Simulation summary

When TiNb₃ [Fm-3m] is calculated with r²SCAN, the second-order elastic constant C44 is 13.0 GPa. We ran r2SCAN + spin-orbit coupling on Lu₃Co [Pnma] and found that its orbital contribution to the Co magnetic moment with spins oriented along the a axis is 0.036 Bohr magnetons and its orbital magnetic moment of cobalt with spins along the b axis is 0.028 Bohr magnetons. When Sc₄Co₂Pd [R-3m] is calculated with r2SCAN + spin-orbit coupling, the magnetic anisotropy constant K is 0.016 MJ/m³ and the MCA energy is 0.0060 meV per magnetic atom. We ran r²SCAN on Fe3RhO [Pm-3m] and found that its second-order elastic constant C44 is 7.0 GPa.